DFT results

We ran LDA on ScInGa2O6 (space group R3) (remark: doubtful: it includes the strain energy of another functional's geometry) and found that its formation energy per atom is -2.5 eV/atom.

We ran PET-OMAD-S (machine-learned potential) on ordered Hf<sub>0.5</sub>Zr<sub>0.5</sub>Al<sub>3</sub> (space group I4mm) and found that its shear modulus (VRH average) is 72.46 GPa, its Young's modulus E in the Hill approximation is 174.8 GPa, its elastic tensor component C<sub>11</sub> is 182.8 GPa, its elastic tensor component C<sub>12</sub> is 66.13 GPa, its elastic tensor component C<sub>13</sub> is 55.03 GPa and its elastic tensor component C<sub>33</sub> is 174.1 GPa.

When MoW<sub>2</sub>S<sub>6</sub>O<sub>3</sub> (space group Cmmm) is calculated with PBEsol, the formation energy per atom is -0.7 eV/atom.

When ordered Hg<sub>0.5</sub>Zn<sub>0.5</sub>Se (space group P6<sub>3</sub>mc) is calculated with PET-MAD-S 1.6 (machine-learned potential), the volume per atom is 26 Å^3/atom.

We ran r2SCAN+D3(BJ) on a B<sub>2</sub>AlP<sub>2</sub>As(11-20) slab (space group P3m1) (7.0 Å film) and found that its conduction band minimum below the vacuum level is 4.6 eV.

When neutral antisite Si on the Ru sublattice in FeSi-type ruthenium monosilicide (32-atom cell, Si-rich) is calculated with PBE (remark: doubtful: it includes the strain energy of another functional's geometry), the E<sub>f</sub> is 0.8 eV.

When vanadium replacing W in Co<sub>4</sub>WNb (space group F-43m) (1 in 4) is calculated with PBEsol, the density of states within about 0.4 eV of the Fermi energy is 1.599 states/eV per atom, the spin polarization around the Fermi energy is -4.48 %, the cell spin magnetic moment is 4.209 μB and the largest atomic spin magnetic moment is 0.309 μB.

We ran PBE+D3(BJ) on a two-dimensional crystal of ReMoS<sub>4</sub> (space group Cm) (1 layer) and found that its cleaving energy is 0.6 J m-2.

We ran PBEsol on a neutral Si vacancy (next to 4 Co) in Co<sub>3</sub>NiSi<sub>8</sub> (space group Cmmm) (24-atom cell) and found that its mean outward NN displacement Δr around the defect is -0.010 Å and its max. displacement of host atoms is 0.014 Å.

When a neutral Al-on-Se antisite in TlAlSSe (space group R3m) (28-atom cell) is calculated with PBEsol, the mean outward NN displacement Δr around the defect is 0.176 Å and the max. displacement of host atoms is 0.180 Å.

We ran PBE on a neutral Co vacancy (next to 6 Co, 3 Ge and 4 Si) in ordered CoGe<sub>0.5</sub>Si<sub>0.5</sub> (space group P2<sub>1</sub>) (32-atom cell, from the pure elements) (remark: doubtful: it includes the strain energy of another functional's geometry) and found that its E<sub>f</sub> is 0.9 eV.

We ran rVV10 on Al substituting for Ge (site 1 of 2) in Ge2InSbTe5 (space group P3m1) (1 in 8) and found that its density of states within about 0.4 eV of the Fermi energy is 0.333 states/eV per atom.

We ran PBE on Ga replacing Zn (site 1 of 2) in 4H-zinc(II) sulfide (6.25% Ga) and found that its lattice parameter along the a axis is 3.863 Å, its c lattice constant is 12.63 Å, its average nearest-neighbor distance at the 4-coordinate dopant site is 2.456 Å and its change in average atomic volume is 1.219 %.

When a FeNi<sub>3</sub>(100) slab (space group I4/mmm) (5.3 Å film) is calculated with PBE, the magnetization M is 1.3 μ_B/atom.

We ran PET-OMat-S (machine-learned potential) on Ni<sub>3</sub>Pd (space group P4/mmm) and found that its shear modulus (VRH average) is 76.68 GPa, its Young's modulus E in the Hill approximation is 202.2 GPa, its elastic tensor component C<sub>11</sub> is 298.7 GPa, its elastic tensor component C<sub>12</sub> is 105.5 GPa, its elastic tensor component C<sub>13</sub> is 160.2 GPa and its elastic tensor component C<sub>33</sub> is 226.7 GPa.

When 3C-SiC (space group F-43m) is calculated with PET-OMat-S (machine-learned potential), the ΔH<sub>mix</sub> from the Fd-3m end members C and Si is -265.2 meV/atom.

When a MoHfN<sub>2</sub>(11-20) slab (space group P-6m2) (10.8 Å film) is calculated with LDA (remark: doubtful: it includes the strain energy of another functional's geometry), the surface energy is 1.8 J m-2.

When Pb replacing In (next to 1 As and 3 P) in ordered InP<sub>0.5</sub>As<sub>0.5</sub> (space group R3m) (1 in 14) is calculated with PBE (remark: doubtful), the cell spin magnetic moment is 0.239 μB and the largest atomic spin magnetic moment is 0.021 μB.

We ran PBE on Ga replacing Ge (site 2 of 2) in ordered Si<sub>0.5</sub>Ge<sub>2.5</sub>N<sub>4</sub> (space group I-4) (20% Ga) and found that its calculated widest band gap in the vicinity of the Fermi level is 1.758 eV and its calculated energy gap between occupied and unoccupied states is 0.000 eV.

We ran PET-OMat-S (machine-learned potential) on PdS (palladium(II) sulfide) (space group P4<sub>2</sub>/mmc) and found that its elastic tensor component C<sub>44</sub> is 16.64 GPa, its ν<sub>H</sub> is 0.400, its longitudinal sound speed in the polycrystalline material is 4.533 km s⁻¹, its polycrystalline transverse sound velocity is 1.849 km s⁻¹ and its elastic-constant Debye temperature T<sub>D</sub> is 232.3 K.

When a (10-10)-oriented film of ZnSe (zinc(II) selenide) (about 14 Å thick, with Te for the outermost Se) is calculated with PBEsol, the IP is 4.9 eV.

We ran optB88-vdW on an ordered NbAs<sub>0.5</sub>P<sub>0.5</sub>(010) slab (space group Imm2) (3.4 Å film) and found that its conduction band minimum below the vacuum level is 5.0 eV.

When Br replacing Se in pyrite-type zinc diselenide (space group Pa-3) (1 in 16) is calculated with PBE+D3(BJ) (remark: doubtful: it includes the strain energy of another functional's geometry), the substitutional energy is 0.0 eV.

When In replacing Sn in SnSi<sub>5</sub> (space group P3m1) (1 in 4) is calculated with PBEsol, the lattice parameter along the a axis is 3.944 Å, the c lattice constant is 9.841 Å, the average nearest-neighbor distance at the 4-coordinate dopant site is 2.528 Å and the change in average atomic volume is -0.393 %.